| formula | system | theory | remark | final-state energy, EFS, with the bare neutral dangling bond and H₂O in the gas phase as the energy zero [eV] |
|---|---|---|---|---|
| Ga dangling bond with two As and one O back-bond near the Al₂O₃/cation-terminated In₀.₅Ga₀.₅As(001) interface | 0.5 Å into the In0.5Ga0.5As from interface 2, the lower cation-terminated (001) face of In0.5Ga0.5As against Al2O3, total charge 0, reaction: Ga• + H2O → Ga-OH + H | r2SCAN+rVV10 | one path at one site in one model; the released atom ends up bonded, not free; the products have a lower arrangement; not checked against measurements | -0.09 |
| Si dangling bond back-bonded to two N and one O near the Si₄O₅N₂/Si(001) interface | 1.9 Å into the amorphous Si4O5N2 from interface 1, total charge 0, reaction: Si• + H2O → Si-OH + H | r2SCAN | one path at one site in one model; an end point may not be fully relaxed; not checked against measurements | -0.46 |
| silicon dangling bond with two Si neighbors and one O neighbor, near the interface between Si(001) and HfSiO₄ | 0.6 Å into the Si from interface 2, the lower (001) face of Si against HfSiO4, total charge 0, reaction: Si• + H2O → Si-OH + H | HSE06 | one path at one site in one model; the bonds that change differ from those named; the released atom ends up bonded, not free; the products have a lower arrangement; not checked against measurements | -0.26 |
| dangling bond on a Si atom bound to one other Si and two O atoms in the vicinity of the SiO₂ interface on (110) Si₀.₇₅Ge₀.₂₅ pseudomorphic to Si | 1.4 Å into the amorphous SiO2 from interface 1, total charge 0, reaction: Si• + H2O → Si-OH + H | r2SCAN+rVV10 | one path at one site in one model; the released atom ends up bonded, not free; an end point may not be fully relaxed; not checked against measurements | -1.15 |
| As_2O≡Ga• centre near the interface of Al₂O₃ on Ga-terminated GaAs(001) | 0.8 Å into the GaAs from interface 1, the upper cation-terminated (001) face of GaAs against Al2O3, total charge 0, reaction: Ga• + H2O → Ga-OH + H | r2SCAN | one path at one site in one model; the released atom ends up bonded, not free; an end point may not be fully relaxed; the products have a lower arrangement; not checked against measurements | -0.11 |
| Ge dangling bond with three Ge back-bonds in the near-interface region of Ge(001) covered by GeO₂ | 1.5 Å into the Ge from interface 2, total charge 0, reaction: Ge• + H2O → Ge-OH + H | RPBE | one path at one site in one model; the released atom ends up bonded, not free; an end point may not be fully relaxed; the path dips below its end; not checked against measurements | 1.73 |
| Si dangling bond (backed by two O and one Ge) near the interface of SiO2 on Ge(001) | 1.1 Å into the amorphous SiO2 from interface 2, total charge 0, reaction: Si• + H2O → Si-OH + H | HISS | one path at one site in one model; the bonds that change differ from those named; the released atom ends up bonded, not free; an end point may not be fully relaxed; the path dips below its end; not checked against measurements | -0.61 |
| dangling bond of N3≡Ga• type near the Si₃N₄ interface with both polar faces of Al₀.₂₅Ga₀.₇₅N | 0.6 Å into the Al0.25Ga0.75N from interface 1, the metal face, (0001), of Al0.25Ga0.75N against Si3N4, total charge 0, reaction: Ga• + H2O → Ga-OH + H | HISS | one path at one site in one model; the bonds that change differ from those named; the products have a lower arrangement; not checked against measurements | 0.01 |
| DB_In (back bonds to 2 P + 1 O) near the Al₂O₃/InP interface on the In-terminated (001) face of InP | 0.4 Å into the InP from interface 2, the lower cation-terminated (001) face of InP against Al2O3, total charge 0, reaction: In• + H2O → In-OH + H | RPBE | one path at one site in one model; the released atom ends up bonded, not free; the products have a lower arrangement; not checked against measurements | 1.23 |
| SiO₂ on (110) silicon | Si dangling bond (backed by three Si, a centre of the Pb family) near the interface, 0.7 Å into the Si from interface 2, total charge 0, reaction: Si• + H2O → Si-OH + H | LC-ωPBE | one path at one site in one model; the bonds that change differ from those named; the released atom ends up bonded, not free; the products have a lower arrangement; not checked against measurements | 0.83 |